Computed values

Within r2SCAN, NaMgCl3 (R-3) is found to have a me* (DOS) of 0.39 m_0, a conduction band effective density of states Nc at 300 K of 6.1e+18 per cm³, an energy separation to the next conduction band of 1.86 eV, a hole mass of 6.2 m_0, a valence band DOS mass of 16 m_0 and a valence band effective density of states Nv at 300 K of 1.6e+21 per cm³. Within r2SCAN, ZnO2 (Pa-3) is found to have a me* (DOS) of 10 m_0, a conduction band effective density of states Nc at 300 K of 8.3e+20 per cm³, an energy separation to the next conduction band of 0.36 eV, a hole mass of 1.2 m_0, a valence band DOS mass of 2.8 m_0 and a valence band effective density of states Nv at 300 K of 1.2e+20 per cm³. WCePbO6 (P-31c) was studied in r2SCAN, where its me* (DOS) equals 36 m_0, its conduction band effective density of states Nc at 300 K equals 5.5e+21 per cm³, its energy separation to the next conduction band equals 0.00 eV, its hole mass equals 0.76 m_0, its valence band DOS mass equals 0.74 m_0 and its valence band effective density of states Nv at 300 K equals 1.6e+19 per cm³. GaAl2N3 (Cc) was studied in r2SCAN, where its me* (DOS) equals 0.31 m_0, its conduction band effective density of states Nc at 300 K equals 4.3e+18 per cm³, its energy separation to the next conduction band equals 2.23 eV, its hole mass equals 1.3 m_0, its valence band DOS mass equals 4.9 m_0 and its valence band effective density of states Nv at 300 K equals 2.7e+20 per cm³. C6H10S2 (P21/c) was studied in r2SCAN+rVV10, where its me* (DOS) equals 6.2 m_0, its conduction band effective density of states Nc at 300 K equals 3.9e+20 per cm³, its energy separation to the next conduction band equals 0.00 eV, its hole mass equals 1.9 m_0, its valence band DOS mass equals 2.2 m_0 and its valence band effective density of states Nv at 300 K equals 8.3e+19 per cm³. Within r2SCAN+rVV10, Cs2KIrCl6 (Fm-3m) is found to have a me* (DOS) of 2.0 m_0, a conduction band effective density of states Nc at 300 K of 7.4e+19 per cm³, an energy separation to the next conduction band of 0.32 eV, a hole mass of 4.5 m_0, a valence band DOS mass of 15 m_0 and a valence band effective density of states Nv at 300 K of 1.5e+21 per cm³. Cs2RbK(TeO3)2 (P-3m1) was studied in r2SCAN, where its me* (DOS) equals 2.5 m_0, its conduction band effective density of states Nc at 300 K equals 9.8e+19 per cm³, its energy separation to the next conduction band equals 0.71 eV, its hole mass equals 5.1 m_0, its valence band DOS mass equals 13 m_0 and its valence band effective density of states Nv at 300 K equals 1.2e+21 per cm³. Within r2SCAN+rVV10, GdTlSe2 (R-3m) is found to have a me* (DOS) of 2.8 m_0, a conduction band effective density of states Nc at 300 K of 1.1e+20 per cm³, a CB1–CB2 separation within the CBM spin channel of 0.03 eV, a hole mass of 0.32 m_0, a valence band DOS mass of 0.35 m_0 and a valence band effective density of states Nv at 300 K of 5.1e+18 per cm³. Mo2CrTlO8 (P-3m1) was studied in r2SCAN+U, where its me* (DOS) equals 2.8 m_0, its conduction band effective density of states Nc at 300 K equals 1.2e+20 per cm³, its CB1–CB2 separation within the CBM spin channel equals 0.01 eV, its hole mass equals 5.6 m_0, its valence band DOS mass equals 11 m_0 and its valence band effective density of states Nv at 300 K equals 8.7e+20 per cm³. Within r2SCAN+rVV10, ZnPbK2Cl6 (R-3) is found to have a me* (DOS) of 1.0 m_0, a conduction band effective density of states Nc at 300 K of 2.6e+19 per cm³, an energy separation to the next conduction band of 1.21 eV, a hole mass of 1.1 m_0, a valence band DOS mass of 2.6 m_0 and a valence band effective density of states Nv at 300 K of 1e+20 per cm³. Ta2FeO6 (P42/mnm) was studied in r2SCAN+U, where its me* (DOS) equals 2.1 m_0, its conduction band effective density of states Nc at 300 K equals 7.4e+19 per cm³, its CB1–CB2 separation within the CBM spin channel equals 0.06 eV, its hole mass equals 22 m_0, its valence band DOS mass equals 28 m_0 and its valence band effective density of states Nv at 300 K equals 3.7e+21 per cm³. Within r2SCAN+U, FeLi2F6 (P42/mnm) is found to have a me* (DOS) of 35 m_0, a conduction band effective density of states Nc at 300 K of 5.3e+21 per cm³, a CB1–CB2 separation within the CBM spin channel of 0.00 eV, a hole mass of 24 m_0, a valence band DOS mass of 17 m_0 and a valence band effective density of states Nv at 300 K of 1.8e+21 per cm³. Within r2SCAN, Er3SiO10Se2F (Pnna) is found to have a me* (DOS) of 8.5 m_0, a conduction band effective density of states Nc at 300 K of 6.3e+20 per cm³, an energy separation to the next conduction band of 0.00 eV, a hole mass of 6.1 m_0, a valence band DOS mass of 6.6 m_0 and a valence band effective density of states Nv at 300 K of 4.3e+20 per cm³. Within r2SCAN, BaAg2TiF8 (P2/m) is found to have a me* (DOS) of 6.6 m_0, a conduction band effective density of states Nc at 300 K of 4.3e+20 per cm³, an energy separation to the next conduction band of 0.07 eV, a hole mass of 8.8 m_0, a valence band DOS mass of 15 m_0 and a valence band effective density of states Nv at 300 K of 1.4e+21 per cm³. NbK2Br4Cl2 (C2/m) was studied in r2SCAN+rVV10, where its me* (DOS) equals 3.0 m_0, its conduction band effective density of states Nc at 300 K equals 1.3e+20 per cm³, its CB1–CB2 separation within the CBM spin channel equals 0.04 eV, its hole mass equals 21 m_0, its valence band DOS mass equals 13 m_0 and its valence band effective density of states Nv at 300 K equals 1.2e+21 per cm³. CaBa2B6O12 (R-3c) was studied in r2SCAN, where its me* (DOS) equals 0.57 m_0, its conduction band effective density of states Nc at 300 K equals 1.1e+19 per cm³, its energy separation to the next conduction band equals 0.97 eV, its hole mass equals 3.1 m_0, its valence band DOS mass equals 9.3 m_0 and its valence band effective density of states Nv at 300 K equals 7.1e+20 per cm³. Within r2SCAN+rVV10, PaBa2Se2S2 (I4/mmm) is found to have a me* (DOS) of 10 m_0, a conduction band effective density of states Nc at 300 K of 8.3e+20 per cm³, a CB1–CB2 separation within the CBM spin channel of 0.00 eV, a hole mass of 0.33 m_0, a valence band DOS mass of 1.1 m_0 and a valence band effective density of states Nv at 300 K of 2.8e+19 per cm³. Within r2SCAN+rVV10, LaCa2LiSe4 (P2/m) is found to have a me* (DOS) of 0.72 m_0, a conduction band effective density of states Nc at 300 K of 1.5e+19 per cm³, an energy separation to the next conduction band of 1.55 eV, a hole mass of 1.0 m_0, a valence band DOS mass of 1.4 m_0 and a valence band effective density of states Nv at 300 K of 4.2e+19 per cm³. DyPrRb2Te4 (P2/m) was studied in r2SCAN+rVV10, where its me* (DOS) equals 0.99 m_0, its conduction band effective density of states Nc at 300 K equals 2.5e+19 per cm³, its energy separation to the next conduction band equals 0.03 eV, its hole mass equals 0.54 m_0, its valence band DOS mass equals 1.1 m_0 and its valence band effective density of states Nv at 300 K equals 2.7e+19 per cm³. Within r2SCAN+rVV10, C12H10FN3O (P21) is found to have a me* (DOS) of 13 m_0, a conduction band effective density of states Nc at 300 K of 1.2e+21 per cm³, an energy separation to the next conduction band of 0.00 eV, a hole mass of 5.0 m_0, a valence band DOS mass of 4.1 m_0 and a valence band effective density of states Nv at 300 K of 2.1e+20 per cm³. Within r2SCAN+rVV10, PuCs2I2Br4 (I4/mmm) is found to have a me* (DOS) of 8.7 m_0, a conduction band effective density of states Nc at 300 K of 6.5e+20 per cm³, a CB1–CB2 separation within the CBM spin channel of 0.02 eV, a valence band DOS mass of 23 m_0, a valence band effective density of states Nv at 300 K of 2.7e+21 per cm³ and a VB1–VB2 splitting in the spin channel of the VBM of 0.34 eV. ScY3Cs4Se8 (R-3m) was studied in r2SCAN+rVV10, where its me* (DOS) equals 0.86 m_0, its conduction band effective density of states Nc at 300 K equals 2e+19 per cm³, its energy separation to the next conduction band equals 0.02 eV, its hole mass equals 0.73 m_0, its valence band DOS mass equals 1.5 m_0 and its valence band effective density of states Nv at 300 K equals 4.6e+19 per cm³. RbSeH·H2O (Cmc21) was studied in r2SCAN+rVV10, where its me* (DOS) equals 0.38 m_0, its conduction band effective density of states Nc at 300 K equals 5.9e+18 per cm³, its energy separation to the next conduction band equals 1.66 eV, its hole mass equals 2.4 m_0, its valence band DOS mass equals 2.8 m_0 and its valence band effective density of states Nv at 300 K equals 1.2e+20 per cm³. C11H8IN3O2 (P-1) was studied in r2SCAN+rVV10, where its me* (DOS) equals 7.2 m_0, its conduction band effective density of states Nc at 300 K equals 4.8e+20 per cm³, its energy separation to the next conduction band equals 0.02 eV, its valence band DOS mass equals 20 m_0, its valence band effective density of states Nv at 300 K equals 2.2e+21 per cm³ and its VB1–VB2 splitting equals 0.09 eV. Cd2Na4Si3O10 (C2/c) was studied in r2SCAN, where its me* (DOS) equals 0.45 m_0, its conduction band effective density of states Nc at 300 K equals 7.6e+18 per cm³, its energy separation to the next conduction band equals 0.43 eV, its hole mass equals 3.8 m_0, its valence band DOS mass equals 4.9 m_0 and its valence band effective density of states Nv at 300 K equals 2.7e+20 per cm³. Within r2SCAN, AcO2H2Cl (Pnma) is found to have a me* (DOS) of 0.41 m_0, a conduction band effective density of states Nc at 300 K of 6.5e+18 per cm³, an energy separation to the next conduction band of 0.16 eV, a hole mass of 1.8 m_0, a valence band DOS mass of 1.9 m_0 and a valence band effective density of states Nv at 300 K of 6.4e+19 per cm³. Within r2SCAN, YGdO2Se (P3m1) is found to have a me* (DOS) of 1.5 m_0, a conduction band effective density of states Nc at 300 K of 4.4e+19 per cm³, a CB1–CB2 separation within the CBM spin channel of 0.37 eV, a hole mass of 0.85 m_0, a valence band DOS mass of 2.1 m_0 and a valence band effective density of states Nv at 300 K of 7.8e+19 per cm³. Within r2SCAN+U, Sr2ZrVO6 (P-1) is found to have a me* (DOS) of 3.7 m_0, a conduction band effective density of states Nc at 300 K of 1.8e+20 per cm³, a CB1–CB2 separation within the CBM spin channel of 0.03 eV, a hole mass of 23 m_0, a valence band DOS mass of 16 m_0 and a valence band effective density of states Nv at 300 K of 1.6e+21 per cm³. K2GeVF6 (P-1) was studied in r2SCAN+U, where its me* (DOS) equals 2.0 m_0, its conduction band effective density of states Nc at 300 K equals 6.9e+19 per cm³, its CB1–CB2 separation within the CBM spin channel equals 0.19 eV, its energy of the opposite-spin conduction band minimum above the CBM equals 0.16 eV, its hole mass equals 19 m_0 and its valence band DOS mass equals 13 m_0. Within r2SCAN, Na3Sc3SnO8 (R-3m) is found to have a me* (DOS) of 0.58 m_0, a conduction band effective density of states Nc at 300 K of 1.1e+19 per cm³, an energy separation to the next conduction band of 0.92 eV, a hole mass of 3.8 m_0, a valence band DOS mass of 10 m_0 and a valence band effective density of states Nv at 300 K of 8.3e+20 per cm³. (NH4)2Si(NH3)S3·2NH3 (P-1) was studied in r2SCAN+rVV10, where its me* (DOS) equals 0.41 m_0, its conduction band effective density of states Nc at 300 K equals 6.6e+18 per cm³, its energy separation to the next conduction band equals 0.76 eV, its hole mass equals 25 m_0, its valence band DOS mass equals 12 m_0 and its valence band effective density of states Nv at 300 K equals 9.8e+20 per cm³. C11H11NO6 (P-1) was studied in r2SCAN+rVV10, where its me* (DOS) equals 9.6 m_0, its conduction band effective density of states Nc at 300 K equals 7.5e+20 per cm³, its energy separation to the next conduction band equals 0.01 eV, its hole mass equals 4.3 m_0, its valence band DOS mass equals 6.6 m_0 and its valence band effective density of states Nv at 300 K equals 4.2e+20 per cm³.